Calculations on gaseous AlCl2(hfac) (name: dichloro(hexafluoroacetylacetonato)aluminium) with ωB97M-V without VV10//ωB97X-D3(BJ) yield a μ of 3.88 D.
With ωB97X-D3(BJ), we obtain for gaseous CH2CH2SH a dipole moment μ of 1.39 D.
Calculations on a two-atom system of uncharged V and Rb in free space (lowest state identified, negative values mean the rubidium end is negative) with scalar-relativistic r2SCAN yield a dipole moment at a separation of 0.25 Å of 0.02 D, a dipole moment at a separation of 0.3 Å of 1.71 D, a dipole moment at a separation of 0.35 Å of 2.00 D, a dipole moment at a separation of 0.4 Å of 1.50 D, a dipole moment at a separation of 0.45 Å of 2.95 D and a dipole moment at a separation of 0.5 Å of 2.80 D.
With ωB97M-V without VV10//ωB97X-D3(BJ), we obtain for gaseous Zr(NEt2)2 (name: bis(diethylamido)zirconium) (remark: a ground state's spin is unsure; spin-contaminated) a μ of 0.47 D.
With ωB97M-V without VV10//ωB97X-D3(BJ), we obtain for gaseous SF2 (name: sulfur difluoride) a μ of 1.09 D.
With rev-vdW-DF2, we obtain for gaseous Zr(C7H13N2)2(NMe2)2 (C7H13N2 has SMILES CN=C(C)C=C(C)[N-]C) (from the crystal with space group P21/c, 4 formula units per primitive cell) a dipole moment μ of 2.11 D and an average Zr–N bond length of 2.223 Å.
Calculations on a two-atom system of uncharged Pd and In in free space (lowest state identified, negative values mean the indium end is negative) with scalar-relativistic r2SCAN yield a dipole moment at a separation of 0.8 Å of 0.93 D, a dipole moment at a separation of 0.9 Å of -0.70 D, a dipole moment at a separation of 1 Å of -0.91 D, a dipole moment at a separation of 1.1 Å of -0.33 D, a dipole moment at a separation of 1.2 Å of -0.51 D and a dipole moment at a separation of 1.3 Å of -0.21 D.
With PBE0-D3(BJ), we obtain for gaseous NbI an electric dipole moment of 4.11 D, an E(HOMO) of -5.37 eV, a calculated HOMO–LUMO gap of 2.64 eV, a ZPVE of 1.3 kJ mol⁻¹, a standard absolute molar entropy, 298 K of 277 J/(mol K) and a harmonic wavenumber of the strongest infrared band of 223 cm⁻¹.